Computed values

Task: estimate the r2SCAN meta-GGA result for a N interstitial ($\mathrm{N_{i}}$) in zinc-blende GaAs (most stable configuration on the diffusion path) (remark: this method missed its lab check).
Answer: lowest of the three principal elastic dipole components, charge -1, Fermi level pinned to the VBM (positive = lattice dilation) -0.4 eV, intermediate principal value of the elastic dipole tensor (positive = expansive) for charge state -1, Fermi level at the VBM 4.1 eV and maximum principal elastic dipole, charge -1, E$_F$ − E$_{VBM}$ = 0 (positive for expansion) 11.2 eV

Q: What does HSE06 hybrid DFT give for the As-Ga pair ($\mathrm{As_{Si}}$–$\mathrm{Ga_{Si}}$) in low quartz (SiO$_2$) (lowest-energy structure taken separately for each charge) (remark: not checked against measurements)?
A: The minimum principal component of the elastic dipole tensor for q = 0 (positive = expansive) is -1.7 eV, the intermediate principal elastic dipole component, charge 0 (sign convention: positive = expansive) is 0.8 eV and the maximum eigenvalue of the elastic dipole tensor P$_{ij}$ for q = 0 (positive = expansive) is 3.3 eV.